Compound & Case & Theory & Remark & Minimum recoil energy to leave any persistent lattice defect [eV] & Threshold displacement energy for Frenkel pair formation (not necessarily involving the struck atom) [eV] \\
\hline
HfO2 & primary knock-on hafnium atom, monoclinic P2_1/c baddeleyite structure with a < b < c and β = 99°, CN = 7 (O), 192-atom cell, 0 K, knock-on about 3° from the direction straight at one bonded neighbour, 3° off aiming at a bonded neighbour, 112° to [001], line of flight 0.2 Å from the O atom 2.0 Å in front & r2SCAN molecular dynamics & this method missed its lab check in oxides & 49.1 & 49.1 \\
GaInAs2 & primary knock-on indium atom, [-0.48 -0.73 1] kick in CuAu-ordered zinc blende, 144-atom cell, T = 0 K, struck atom bonded to 4 As, 14° from the nearest bond, line passing 0.6 Å from the As atom 2.5 Å ahead & r2SCAN molecular dynamics & not checked against measurements & 10.4 & 10.4 \\
AlF3 & primary knock-on fluorine atom, α-AlF3, 2 Al neighbours, 176-atom supercell at 0 K, PKA direction ≈3° from [10-10], 49° from the closest bond direction, impact parameter 0.3 Å with the F atom 5.0 Å ahead & r2SCAN molecular dynamics & not checked against measurements & 28.4 & 28.4 \\